Relaxed structures from a DFT study of interstitial H near the interface of HfO2 on GaAs(110)

They can include metastable forms and reference structures, such as a clean host or a free molecule. Learned potentials proposed many of the starting structures, and made any amorphous part.

A periodic cell (As48Ga48H5Hf39O78, charge +1), relaxed in r2SCAN:
218
Lattice="11.3358 0 0 0 12.0234 0 -0.0142 0.5917 27.5038" pbc="T T T"
Ga 8.232 2.27 0.122
As 1.227 0.149 0.299
As 6.895 4.372 0.282
Ga 2.828 2.08 0.427
As 1.331 4.102 0.411
Ga 8.684 10.417 0.512
Ga 8.477 6.179 0.622
Ga 2.635 10.194 0.573
As 1.259 8.121 0.708
As 7.335 8.358 0.652
Ga 2.621 6.098 0.808
Ga 5.833 0.215 2.2
As 9.818 2.213 2.196
Ga 0.017 0.265 2.414
As 4.277 2.143 2.413
Ga 5.636 4.193 2.416
As 4.291 10.273 2.363
Ga 11.301 4.134 2.451
As 4.311 6.238 2.506
Ga 5.681 8.274 2.507
As 9.925 6.176 2.555
As 9.954 10.293 2.57
Ga 11.231 8.236 2.703
As 7.065 0.201 4.348
Ga 8.503 2.188 4.307
As 1.423 0.24 4.433
As 1.451 4.183 4.404
As 7.063 4.175 4.415
Ga 2.854 10.265 4.407
Ga 2.903 2.188 4.45
Ga 2.842 6.214 4.497
Ga 8.455 6.182 4.51
As 1.453 8.233 4.549
As 7.092 8.227 4.493
Ga 8.483 10.254 4.517
As 9.915 2.205 6.339
Ga 5.675 0.199 6.376
Ga 0.013 4.198 6.398
Ga 5.669 4.192 6.448
As 4.242 10.232 6.429
Ga 0.006 0.212 6.458
As 4.26 2.193 6.476
As 4.268 6.207 6.488
As 9.922 6.202 6.465
Ga 0.002 8.216 6.531
Ga 5.659 8.229 6.48
As 9.933 10.223 6.493
As 7.103 0.18 8.367
Ga 8.501 2.202 8.358
As 1.444 4.206 8.383
As 7.079 4.198 8.45
Ga 2.822 10.231 8.449
As 1.397 0.2 8.49
Ga 2.831 2.184 8.477
Ga 2.853 6.209 8.502
Ga 8.496 6.206 8.465
As 1.434 8.202 8.511
As 7.083 8.222 8.475
Ga 8.53 10.207 8.507
As 9.96 2.217 10.337
Ga 5.663 12.205 10.345
Ga 0.048 4.213 10.37
Ga 5.619 4.191 10.444
As 4.229 2.169 10.487
As 4.252 6.221 10.525
As 9.918 6.187 10.456
Ga 0.039 8.157 10.531
Ga 5.637 8.248 10.461
As 4.191 10.231 10.469
As 9.982 10.174 10.514
Ga 0.007 12.223 10.542
As 7.263 12.192 12.215
Ga 8.48 2.286 12.256
As 1.509 4.179 12.335
As 7.018 4.204 12.442
Ga 8.374 6.225 12.365
As 7.011 8.239 12.467
Ga 8.556 10.129 12.504
Ga 2.726 10.218 12.492
Ga 2.899 2.143 12.588
As 1.446 8.123 12.567
As 1.358 12.241 12.634
Ga 2.958 6.152 12.651
Ga 5.652 12.111 13.934
As 10.005 2.33 14.21
Ga 11.31 4.49 14.153
As 9.664 6.242 14.414
Ga 11.173 8.196 14.415
As 4.136 10.236 14.416
Ga 5.679 4.17 14.525
Ga 5.634 8.256 14.522
As 4.327 2.074 14.581
Ga 11.123 12.22 14.614
As 9.786 10.19 14.688
As 4.279 6.193 14.763
H 8.948 2.38 15.294
O 1.142 5.025 15.447
O 6.469 11.676 15.599
H 6.579 8.484 15.745
O 7.02 4.139 15.957
O 0.411 8.015 16.321
O 0.09 0.722 16.51
Hf 4.375 11.927 16.616
Hf 8.331 5.616 16.733
Hf 1.581 6.253 16.81
O 8.669 7.885 17.222
O 9.072 3.824 17.306
Hf 10.243 9.058 17.326
O 6.535 6.312 17.444
Hf 7.241 11.618 17.374
O 3.093 1.19 17.477
O 5.865 1.201 17.469
O 2.73 10.751 17.491
Hf 10.401 2.332 17.614
Hf 6.933 2.872 17.609
O 3.253 7.497 17.648
O 8.546 1.31 17.68
O 2.902 4.923 17.712
O 5.378 10.517 17.8
O 8.978 10.649 17.803
O 5.106 3.789 17.863
Hf 4.646 5.95 18.022
O 0.262 5.554 18.06
Hf 1.307 12.204 18.053
O 1.096 2.479 18.198
Hf 3.224 3.028 18.375
Hf 3.704 9.302 18.484
O 0.04 10.441 18.705
O 8.722 5.945 18.759
Hf 7.434 7.565 18.941
O 10.827 0.956 19.123
O 10.63 7.948 19.072
O 5.29 7.754 19.274
O 7.272 11.793 19.487
Hf 10.562 5.937 19.641
Hf 9.358 11.688 19.574
O 7.164 3.221 19.654
O 10.437 3.484 19.67
O 2.142 9.078 19.876
O 7.711 9.272 19.892
O 1.941 0.679 19.984
O 4.353 2.134 20.047
O 4.934 5.222 19.997
O 2.277 3.752 20.057
O 4.206 10.35 20.238
Hf 0.733 2.421 20.418
Hf 0.154 9.168 20.386
Hf 6.292 10.483 20.621
O 8.95 1.253 20.944
Hf 8.793 3.392 20.904
O 7.263 6.833 20.86
Hf 5.546 3.437 20.966
O 0.675 6.381 21.065
O 10.123 10.622 21.116
Hf 3.5 0.576 21.233
O 9.427 5.282 21.239
Hf 5.273 6.771 21.281
O 3.302 7.065 21.456
Hf 2.275 5.163 21.563
O 5.431 12.094 21.612
O 10.024 8.027 21.709
Hf 3.117 9.154 21.747
O 5.298 8.819 21.921
O 0.201 1.27 22.073
O 0.91 3.695 22.116
O 7.242 4.33 22.124
O 4.134 4.281 22.266
O 1.135 8.919 22.251
O 7.525 10.832 22.336
O 2.929 1.85 22.603
Hf 8.215 6.249 22.579
O 3.062 11.052 22.582
O 5.964 2.296 22.705
Hf 9.704 0.855 22.81
O 9.357 2.963 22.823
Hf 9.18 9.567 22.762
Hf 0.204 7.24 23.076
O 5.884 6.505 23.235
O 1.809 5.901 23.398
O 7.719 8.269 23.422
Hf 6.28 12.252 23.395
O 10.019 6.029 23.635
Hf 0.948 2.415 23.741
O 10.024 11.129 23.808
Hf 5.772 8.648 23.902
O 7.948 1.099 24.021
Hf 4.234 3.018 23.957
Hf 7.67 3.128 23.984
O 3.528 8.788 23.956
O 10.237 8.579 24.197
O 5.541 10.582 24.308
O 4.627 0.963 24.507
O 7.859 5.285 24.472
O 10.7 1.452 24.585
Hf 3.406 11.437 24.555
O 1.702 12.459 24.681
O 2.438 3.224 24.818
O 0.216 4.215 24.897
O 4.044 5.024 24.857
O 5.968 3.494 24.999
Hf 5.908 5.535 25.173
O 0.862 7.265 25.194
Hf 2.055 5.251 25.293
O 0.882 9.898 25.309
Hf 9.852 5.074 25.402
Hf 11.263 11.703 25.419
Hf 2.444 8.612 25.635
O 5.543 7.55 25.66
O 8.848 3.354 25.782
H 4.666 7.398 26.149
Hf 10.669 8.591 26.107
O 3.374 10.351 26.286
O 3.2 6.91 26.432
O 9.711 6.787 26.567
O 9.975 10.455 26.611
H 3.873 2.639 26.777
H 6.442 9.047 26.948
As 7.023 0.728 27.497

A periodic cell (As48Ga48H5Hf39O78, charge +1), relaxed in r2SCAN:
218
Lattice="11.3358 0 0 0 12.0234 0 -0.0142 0.5917 27.5038" pbc="T T T"
Ga 8.212 2.271 0.112
As 1.216 0.154 0.303
As 6.882 4.37 0.273
Ga 2.828 2.079 0.437
As 1.332 4.109 0.42
Ga 8.664 10.394 0.494
Ga 8.469 6.164 0.631
As 7.315 8.332 0.636
Ga 2.637 10.213 0.583
As 1.26 8.13 0.713
Ga 2.568 6.097 0.947
Ga 5.834 0.212 2.2
As 9.802 2.204 2.195
Ga 0 0.258 2.414
As 4.276 2.138 2.42
Ga 5.643 4.182 2.413
As 4.29 10.272 2.371
Ga 11.285 4.12 2.457
Ga 5.684 8.276 2.508
As 4.323 6.232 2.553
As 9.923 6.171 2.557
As 9.933 10.286 2.561
Ga 11.218 8.238 2.706
Ga 8.499 2.183 4.312
As 1.413 0.233 4.432
As 7.06 0.197 4.352
As 1.443 4.175 4.407
As 7.06 4.17 4.419
Ga 2.847 10.26 4.412
Ga 2.896 2.181 4.454
Ga 2.834 6.208 4.528
Ga 8.452 6.178 4.512
As 7.088 8.223 4.497
Ga 8.477 10.25 4.519
As 1.444 8.23 4.552
As 9.91 2.199 6.342
Ga 5.669 0.195 6.378
Ga 0.006 4.193 6.403
As 4.236 10.228 6.432
Ga 0.001 0.208 6.461
As 4.253 2.187 6.478
Ga 5.664 4.186 6.452
As 4.265 6.202 6.507
As 9.917 6.198 6.467
Ga 5.654 8.226 6.484
Ga 11.331 8.212 6.535
As 9.928 10.22 6.494
Ga 8.496 2.197 8.361
As 1.439 4.202 8.386
As 7.098 12.2 8.368
As 1.393 0.195 8.492
Ga 2.826 2.18 8.48
As 7.074 4.194 8.452
Ga 2.846 6.205 8.515
Ga 8.49 6.202 8.467
As 1.429 8.198 8.513
As 7.079 8.218 8.477
Ga 2.817 10.227 8.452
Ga 8.525 10.203 8.509
As 9.956 2.214 10.338
Ga 5.658 12.201 10.345
Ga 0.043 4.209 10.372
Ga 5.615 4.187 10.446
As 4.225 2.166 10.488
As 4.249 6.218 10.532
As 9.914 6.184 10.457
Ga 0.034 8.155 10.533
Ga 5.633 8.246 10.463
As 4.187 10.228 10.47
As 9.978 10.172 10.515
Ga 0.002 12.219 10.544
As 7.261 12.191 12.212
Ga 8.476 2.284 12.257
As 1.506 4.177 12.335
As 7.015 4.202 12.443
Ga 8.37 6.223 12.365
As 7.008 8.237 12.467
Ga 8.553 10.128 12.504
Ga 2.723 10.216 12.493
Ga 2.894 2.142 12.588
As 1.443 8.121 12.567
As 1.355 12.239 12.634
Ga 2.954 6.15 12.656
Ga 5.652 12.112 13.932
As 10.001 2.33 14.208
Ga 11.306 4.488 14.154
As 9.662 6.241 14.412
Ga 11.17 8.196 14.414
As 4.136 10.236 14.414
Ga 5.676 4.17 14.527
Ga 5.632 8.256 14.522
As 4.324 2.075 14.577
Ga 11.119 12.221 14.616
As 9.784 10.191 14.686
As 4.277 6.193 14.764
H 8.946 2.379 15.293
O 1.138 5.028 15.445
O 6.472 11.685 15.595
H 6.578 8.484 15.744
O 7.017 4.138 15.957
O 0.411 8.016 16.317
O 0.087 0.723 16.508
Hf 4.372 11.933 16.61
Hf 8.329 5.615 16.729
Hf 1.582 6.255 16.808
O 8.672 7.892 17.214
O 9.07 3.823 17.302
Hf 10.247 9.063 17.323
O 6.536 6.313 17.445
Hf 7.236 11.62 17.373
O 3.091 1.194 17.475
O 5.861 1.204 17.468
O 2.728 10.755 17.485
Hf 10.397 2.331 17.619
Hf 6.932 2.872 17.612
O 3.253 7.499 17.648
O 8.541 1.311 17.684
O 2.904 4.923 17.704
O 5.375 10.518 17.783
O 8.976 10.651 17.802
O 5.106 3.794 17.866
Hf 4.645 5.952 18.02
O 0.269 5.554 18.062
Hf 1.304 12.205 18.052
O 1.092 2.477 18.198
Hf 3.224 3.03 18.374
Hf 3.708 9.309 18.477
O 8.73 5.95 18.747
O 0.045 10.439 18.697
Hf 7.445 7.576 18.928
O 10.823 0.949 19.122
O 10.63 7.95 19.069
O 5.297 7.773 19.26
O 7.263 11.788 19.485
Hf 10.563 5.939 19.639
Hf 9.348 11.685 19.577
O 7.16 3.226 19.655
O 10.434 3.477 19.665
O 2.146 9.083 19.872
O 7.719 9.275 19.903
O 1.942 0.681 19.982
O 4.356 2.143 20.049
O 4.911 5.235 20.004
O 2.272 3.755 20.051
O 4.21 10.364 20.228
Hf 0.73 2.419 20.416
Hf 0.158 9.169 20.381
Hf 6.293 10.48 20.637
O 7.271 6.826 20.837
O 8.941 1.25 20.942
Hf 8.791 3.39 20.904
Hf 5.544 3.454 20.971
O 0.679 6.382 21.064
O 10.126 10.617 21.111
Hf 3.508 0.581 21.224
O 9.43 5.278 21.233
Hf 5.278 6.813 21.257
O 3.301 7.069 21.465
Hf 2.284 5.163 21.556
O 5.435 12.093 21.621
O 10.028 8.022 21.707
Hf 3.121 9.163 21.741
O 5.291 8.832 21.922
O 0.186 1.264 22.068
O 0.917 3.686 22.113
O 7.243 4.329 22.117
O 1.134 8.922 22.247
O 4.119 4.268 22.278
O 7.545 10.851 22.339
O 2.924 1.832 22.608
Hf 8.216 6.257 22.566
O 3.06 11.059 22.573
O 5.959 2.3 22.704
Hf 9.684 0.856 22.812
O 9.349 2.96 22.823
Hf 9.184 9.563 22.759
Hf 0.212 7.239 23.069
O 5.896 6.492 23.188
O 1.798 5.889 23.395
O 7.724 8.27 23.4
Hf 6.284 12.249 23.403
O 10.028 6.029 23.627
Hf 0.951 2.39 23.725
O 10.023 11.127 23.811
Hf 5.772 8.625 23.945
O 7.943 1.109 24.032
Hf 4.242 3.027 23.967
Hf 7.647 3.142 23.981
O 3.504 8.813 23.953
O 10.251 8.574 24.199
O 5.537 10.584 24.309
O 4.632 0.975 24.514
O 7.865 5.293 24.461
Hf 3.417 11.454 24.538
O 10.697 1.449 24.586
O 1.692 12.447 24.677
O 2.432 3.21 24.814
O 0.204 4.2 24.899
O 4.021 5.045 24.887
O 5.957 3.517 24.992
Hf 5.898 5.607 25.145
O 0.898 7.263 25.215
Hf 2.019 5.207 25.276
O 0.888 9.894 25.307
Hf 9.832 5.073 25.39
Hf 11.253 11.705 25.416
O 5.539 7.531 25.6
Hf 2.444 8.667 25.625
O 8.834 3.356 25.783
Hf 10.672 8.57 26.107
O 3.365 10.383 26.285
H 4.186 7.048 26.353
O 3.207 6.912 26.508
O 9.711 6.776 26.568
O 9.977 10.435 26.608
H 3.864 2.639 26.78
H 6.402 8.939 26.942
As 7.014 0.722 27.493

A periodic cell (As48Ga48H5Hf39O78, charge +1), relaxed in r2SCAN:
218
Lattice="11.3358 0 0 0 12.0234 0 -0.0142 0.5917 27.5038" pbc="T T T"
Ga 8.208 2.263 0.082
As 1.279 0.09 0.306
As 6.898 4.37 0.272
Ga 2.897 1.994 0.437
As 1.287 3.915 0.435
Ga 8.7 10.383 0.465
Ga 8.513 6.147 0.626
As 7.362 8.312 0.64
Ga 2.726 10.165 0.561
Ga 2.294 6.011 0.673
As 1.26 8.148 0.735
H 4.011 6.36 1.272
Ga 5.885 0.185 2.21
As 9.806 2.152 2.196
Ga 0.041 0.226 2.406
As 4.324 2.108 2.434
Ga 5.755 4.107 2.425
As 4.343 10.242 2.386
Ga 11.285 4.055 2.488
As 9.959 6.131 2.56
Ga 5.838 8.329 2.569
As 9.955 10.266 2.552
As 4.531 6.227 2.726
Ga 11.224 8.212 2.724
Ga 8.546 2.137 4.329
As 1.446 0.213 4.434
As 7.092 0.17 4.371
As 1.464 4.133 4.413
Ga 2.89 10.25 4.417
Ga 2.939 2.153 4.462
As 7.123 4.135 4.452
Ga 8.509 6.149 4.525
Ga 2.777 6.198 4.533
Ga 8.545 10.256 4.54
As 1.455 8.239 4.56
As 7.182 8.22 4.564
Ga 5.701 0.175 6.392
As 9.951 2.177 6.356
Ga 0.042 4.173 6.422
As 4.266 10.212 6.441
Ga 0.053 0.197 6.479
As 4.286 2.168 6.488
Ga 5.693 4.165 6.458
As 4.29 6.186 6.471
As 9.96 6.179 6.483
Ga 5.686 8.215 6.501
As 9.976 10.216 6.516
Ga 0.025 8.2 6.558
Ga 8.525 2.186 8.367
As 1.476 4.19 8.395
As 7.127 12.189 8.377
As 1.431 0.186 8.507
Ga 2.861 2.169 8.492
As 7.1 4.185 8.456
Ga 2.88 6.194 8.506
Ga 8.519 6.19 8.475
As 1.464 8.187 8.524
As 7.107 8.206 8.49
Ga 2.849 10.216 8.464
Ga 8.553 10.194 8.517
As 9.984 2.209 10.34
Ga 0.071 4.204 10.377
Ga 5.685 12.195 10.354
As 4.254 2.16 10.495
Ga 5.64 4.182 10.451
As 4.274 6.211 10.526
As 9.941 6.177 10.461
Ga 0.061 8.146 10.541
Ga 5.657 8.239 10.473
As 4.215 10.222 10.478
As 10.005 10.164 10.518
Ga 0.028 12.213 10.552
As 7.286 12.191 12.214
Ga 8.502 2.284 12.257
As 1.529 4.175 12.335
As 7.039 4.199 12.441
Ga 8.391 6.219 12.367
As 7.034 8.235 12.469
Ga 8.574 10.128 12.504
Ga 2.743 10.214 12.499
Ga 2.912 2.137 12.589
As 1.464 8.119 12.572
As 1.373 12.236 12.641
Ga 2.975 6.148 12.657
Ga 5.67 12.112 13.929
As 10.021 2.34 14.206
Ga 11.326 4.498 14.15
As 9.677 6.244 14.411
Ga 11.181 8.2 14.413
As 4.159 10.235 14.412
Ga 5.694 4.169 14.521
Ga 5.653 8.256 14.519
As 4.343 2.074 14.569
Ga 11.127 12.229 14.622
As 9.796 10.196 14.678
As 4.305 6.191 14.754
H 8.968 2.393 15.293
O 1.169 5.059 15.42
O 6.489 11.692 15.587
H 6.597 8.489 15.74
O 7.023 4.138 15.948
O 0.407 8.028 16.31
O 0.08 0.73 16.507
Hf 4.37 11.945 16.61
Hf 8.327 5.627 16.726
Hf 1.563 6.266 16.816
O 8.662 7.906 17.203
O 9.063 3.833 17.303
Hf 10.24 9.078 17.317
O 6.529 6.316 17.425
Hf 7.234 11.627 17.372
O 3.082 1.205 17.465
O 5.856 1.21 17.46
O 2.73 10.767 17.468
Hf 10.39 2.345 17.628
Hf 6.925 2.881 17.609
O 3.236 7.506 17.62
O 8.533 1.323 17.683
O 2.887 4.934 17.704
O 5.094 3.798 17.847
O 5.375 10.527 17.775
O 8.976 10.666 17.807
O 0.229 5.543 18.034
Hf 4.635 5.959 17.997
Hf 1.296 12.206 18.049
O 1.081 2.482 18.194
Hf 3.209 3.038 18.37
Hf 3.701 9.313 18.461
O 8.713 5.967 18.737
O 0.063 10.439 18.668
Hf 7.424 7.589 18.915
O 10.631 7.952 19.044
O 10.811 0.956 19.125
O 5.277 7.779 19.227
O 7.251 11.812 19.482
O 7.155 3.237 19.65
Hf 10.545 5.942 19.628
Hf 9.326 11.712 19.585
O 10.419 3.482 19.669
O 2.148 9.079 19.85
O 7.694 9.29 19.885
O 1.926 0.684 19.979
O 4.339 2.152 20.035
O 2.252 3.76 20.042
O 4.903 5.244 19.977
O 4.192 10.389 20.208
Hf 0.717 2.422 20.422
Hf 0.158 9.173 20.356
Hf 6.271 10.497 20.625
O 7.247 6.832 20.816
Hf 8.777 3.405 20.917
O 8.929 1.266 20.965
Hf 5.526 3.467 20.952
O 0.665 6.392 21.037
O 10.125 10.618 21.077
Hf 3.49 0.593 21.226
O 9.406 5.296 21.221
Hf 5.256 6.818 21.241
O 3.282 7.077 21.442
Hf 2.268 5.172 21.54
O 5.423 12.117 21.605
O 10.034 8.046 21.672
Hf 3.115 9.174 21.722
O 5.282 8.843 21.871
O 0.161 1.286 22.077
O 0.897 3.702 22.11
O 7.214 4.345 22.11
O 4.099 4.278 22.241
O 1.13 8.932 22.225
O 7.529 10.865 22.33
O 2.891 1.862 22.585
Hf 8.176 6.269 22.561
O 3.057 11.065 22.566
O 5.932 2.322 22.703
Hf 9.182 9.587 22.718
Hf 9.661 0.901 22.85
O 9.32 2.998 22.849
Hf 0.192 7.255 23.039
O 5.862 6.512 23.171
O 7.732 8.274 23.333
O 1.776 5.902 23.369
Hf 6.261 12.275 23.393
O 9.989 6.058 23.606
Hf 0.948 2.41 23.729
O 10.033 11.145 23.787
Hf 4.221 3.044 23.949
Hf 5.797 8.654 23.903
O 3.522 8.816 23.922
O 7.91 1.142 24.043
Hf 7.586 3.185 23.986
O 10.231 8.606 24.171
O 5.532 10.606 24.296
O 4.594 0.964 24.489
O 7.808 5.329 24.47
Hf 3.419 11.397 24.544
O 10.712 1.452 24.609
O 1.716 12.439 24.663
O 2.422 3.21 24.836
O 3.994 5.054 24.78
O 0.176 4.223 24.891
O 5.913 3.543 25.008
Hf 5.811 5.691 25.165
O 0.859 7.281 25.158
Hf 2.016 5.241 25.252
O 0.954 9.867 25.325
Hf 9.802 5.089 25.358
Hf 11.295 11.675 25.378
O 5.641 7.624 25.56
Hf 2.541 8.548 25.627
O 8.807 3.373 25.777
Hf 10.713 8.574 26.058
O 3.421 10.305 26.299
O 3.038 6.762 26.427
O 9.741 6.773 26.565
O 10.013 10.439 26.595
H 3.92 2.62 26.777
H 6.383 8.856 26.998
As 7.031 0.701 27.492

A periodic cell (As48Ga48H5Hf39O78, charge -1), relaxed in r2SCAN:
218
Lattice="11.3358 0 0 0 12.0234 0 -0.0142 0.5917 27.5038" pbc="T T T"
As 7.109 0.095 0.023
Ga 8.336 2.208 0.141
As 1.279 0.047 0.321
Ga 2.876 1.954 0.409
As 1.484 3.988 0.418
As 7.104 4.307 0.401
Ga 8.732 10.363 0.53
Ga 3.237 5.627 0.553
Ga 2.622 10.051 0.582
Ga 8.624 6.144 0.704
As 1.443 7.888 0.7
As 7.42 8.28 0.68
Ga 5.895 0.168 2.213
As 9.945 2.171 2.214
As 4.354 10.219 2.344
Ga 0.093 0.204 2.428
As 4.376 2.114 2.397
Ga 0.116 4.097 2.428
Ga 5.798 4.15 2.475
As 4.452 6.191 2.547
Ga 5.78 8.243 2.516
As 10.082 6.141 2.606
Ga 0.057 8.201 2.623
As 10.04 10.227 2.573
Ga 8.616 2.138 4.311
As 1.52 0.194 4.441
As 7.162 0.155 4.353
Ga 3.007 2.145 4.43
As 1.551 4.138 4.416
Ga 2.959 10.223 4.4
As 7.187 4.122 4.48
Ga 8.563 6.144 4.516
Ga 2.918 6.181 4.471
As 1.542 8.207 4.542
As 7.184 8.186 4.511
Ga 8.581 10.204 4.516
Ga 5.769 0.169 6.374
As 10.009 2.168 6.356
Ga 0.102 4.169 6.396
As 4.332 10.203 6.436
Ga 0.103 0.179 6.461
As 4.346 2.159 6.476
Ga 5.752 4.164 6.468
As 4.343 6.177 6.482
As 10.011 6.176 6.484
Ga 0.093 8.189 6.521
Ga 5.743 8.195 6.482
As 10.02 10.194 6.503
Ga 8.578 2.181 8.362
As 1.52 4.186 8.391
Ga 2.902 10.209 8.447
As 7.177 12.183 8.378
Ga 2.908 2.162 8.469
As 7.151 4.178 8.473
Ga 2.93 6.19 8.497
Ga 8.572 6.185 8.472
As 1.508 8.183 8.517
As 7.155 8.2 8.483
Ga 8.605 10.185 8.506
As 1.475 12.2 8.504
As 10.027 2.206 10.347
Ga 5.725 12.195 10.348
Ga 0.115 4.203 10.373
As 4.286 2.159 10.49
Ga 5.677 4.182 10.455
As 4.306 6.212 10.536
As 9.982 6.176 10.469
Ga 0.105 8.147 10.538
Ga 5.696 8.236 10.46
As 4.25 10.22 10.478
As 10.044 10.163 10.52
Ga 0.072 12.209 10.55
As 7.311 12.197 12.222
Ga 8.537 2.287 12.26
As 1.558 4.184 12.346
Ga 8.422 6.221 12.369
As 7.067 4.199 12.45
As 7.064 8.24 12.462
Ga 8.604 10.136 12.5
Ga 2.774 10.215 12.502
Ga 2.936 2.137 12.582
As 1.483 8.125 12.591
Ga 3.007 6.159 12.67
As 1.395 12.236 12.654
Ga 5.695 12.118 13.943
As 10.05 2.361 14.214
Ga 0.015 4.526 14.159
As 9.681 6.251 14.43
Ga 11.183 8.212 14.434
As 4.187 10.24 14.416
Ga 5.709 4.173 14.526
Ga 5.683 8.259 14.514
As 4.358 2.076 14.564
Ga 11.13 12.241 14.639
As 9.801 10.208 14.685
As 4.336 6.197 14.763
H 9 2.418 15.306
O 1.19 5.122 15.418
O 6.508 11.719 15.597
H 6.635 8.496 15.726
O 7.009 4.139 15.964
O 0.373 8.053 16.338
O 0.039 0.734 16.526
Hf 4.332 11.968 16.624
Hf 8.299 5.647 16.751
Hf 1.506 6.289 16.869
O 8.625 7.924 17.22
O 9.032 3.851 17.327
O 6.491 6.322 17.426
Hf 10.206 9.099 17.354
Hf 7.197 11.64 17.401
O 3.032 1.224 17.466
O 5.807 1.223 17.474
O 2.696 10.784 17.47
Hf 6.88 2.897 17.637
O 3.182 7.519 17.625
O 8.476 1.347 17.698
Hf 10.341 2.356 17.667
O 2.834 4.953 17.738
O 5.039 3.809 17.834
O 5.333 10.541 17.757
O 8.947 10.697 17.836
O 0.144 5.546 18.038
Hf 4.594 5.971 18.004
Hf 1.248 12.206 18.072
O 1.025 2.49 18.211
Hf 3.161 3.048 18.395
Hf 3.664 9.327 18.478
O 0.05 10.435 18.671
O 8.656 5.983 18.752
Hf 7.37 7.609 18.934
O 10.752 0.955 19.148
O 10.582 7.961 19.065
O 5.233 7.805 19.199
O 7.189 11.831 19.504
Hf 9.256 11.733 19.646
O 7.106 3.257 19.67
O 10.363 3.494 19.702
Hf 10.479 5.944 19.661
O 2.115 9.097 19.863
O 7.647 9.32 19.881
O 1.879 0.697 19.992
O 4.295 2.169 20.037
O 4.875 5.256 19.971
O 2.192 3.767 20.054
O 4.159 10.418 20.207
Hf 0.121 9.176 20.388
Hf 0.662 2.428 20.456
Hf 6.23 10.507 20.675
O 7.199 6.856 20.822
O 8.87 1.287 20.998
Hf 8.717 3.436 20.967
Hf 5.471 3.484 20.984
O 0.605 6.412 21.027
O 10.099 10.632 21.095
Hf 3.447 0.606 21.241
O 9.323 5.328 21.249
Hf 5.206 6.835 21.256
O 3.228 7.086 21.423
Hf 2.211 5.196 21.543
O 5.38 12.137 21.633
O 10.009 8.095 21.689
Hf 3.082 9.185 21.744
O 5.242 8.863 21.862
O 0.084 1.305 22.101
O 0.832 3.716 22.116
O 7.14 4.361 22.14
O 4.028 4.285 22.225
O 1.099 8.924 22.243
O 7.52 10.915 22.332
O 2.834 1.876 22.583
Hf 8.04 6.283 22.633
O 2.996 11.079 22.561
O 5.864 2.349 22.736
Hf 9.147 9.604 22.763
Hf 9.582 0.927 22.903
O 9.24 3.023 22.89
O 5.806 6.55 23.139
Hf 0.113 7.267 23.068
O 1.697 5.912 23.349
O 7.679 8.304 23.334
Hf 6.209 12.277 23.432
O 9.877 6.088 23.626
Hf 0.876 2.436 23.753
O 9.976 11.173 23.823
Hf 5.727 8.581 23.94
O 3.496 8.819 23.914
Hf 4.164 3.062 23.966
O 7.841 1.168 24.085
Hf 7.502 3.228 24.055
O 10.178 8.625 24.217
O 5.498 10.584 24.272
O 4.544 0.963 24.503
O 10.653 1.476 24.64
O 7.694 5.338 24.559
Hf 3.364 11.408 24.551
O 3.942 5.023 24.733
O 1.664 12.465 24.662
O 2.354 3.216 24.841
O 0.101 4.258 24.897
O 5.835 3.493 25.107
O 0.803 7.302 25.128
Hf 1.969 5.267 25.241
O 0.897 9.907 25.303
Hf 9.722 5.112 25.378
Hf 11.258 11.7 25.416
Hf 5.659 5.598 25.557
O 5.717 7.58 25.611
Hf 2.469 8.588 25.634
O 8.783 3.359 25.786
Hf 10.718 8.587 26.117
O 3.056 6.812 26.227
O 3.389 10.333 26.282
O 9.764 6.779 26.596
O 10.011 10.452 26.636
H 3.907 2.469 26.758
H 6.524 8.805 26.974
H 4.605 5.384 27.27
